Within r2SCAN with HSE06's shift, a-Se₅₈Sb₃₄Sn₈ (remark: a learned potential made the glass) is found to have an optical constant n at 1550 nm of 3.450.